The reaction Ga-O + NH3 → Ga-NH2 + H-O of one molecule with one Ga-O bond in amorphous Ga2O3 (at one 2.01 Å bond picked as typical, with the attacked Ga bonded to 6 O, and the leaving O to 3 Ga at angles of 112° and 136° to the bond, with the molecule beside it, before it reacts) was studied in r2SCAN+rVV10 (remark: a learned potential made the glass; other bonds change too), where its net Bader charge of the gallium atom under attack equals 1.98 e, its Bader charge of the leaving oxygen equals -1.30 e, its QTAIM charge of the molecule's N atom equals -1.33 e and its Bader charge on the transferred H atom equals 0.47 e.